Simulation summary

Compound, Theory, Remark, Result
YNi2(110)/ZnTe(110) interface, r2SCAN+rVV10, this method failed a lab check: work of separation, W_sep 2.07 J/m^2
VN/InP(001) interface, r2SCAN with HSE06 band edges, this method failed a lab check: a barrier's change between two contacts on one III–V crystal; this method failed a lab check: a barrier's change between two nitrides or other such compounds on Si or Ge, n-type Schottky barrier 0.16 eV; p-type Schottky barrier 1.18 eV